DFT results

Cl_O in a-InGaZnO$_{4}$ (cooling rate 270 K/ps), Fermi energy set to the CBM, with respect to ½Cl$_{2}$ and ½O$_{2}$ | DFT-HSE06 (remark: a learned potential made the glass; not checked against measurements; some of its traps are shallow in r2SCAN, and may ionise in a larger cell) | standard deviation of the defect formation energy across sites (q = -1): 0.87 eV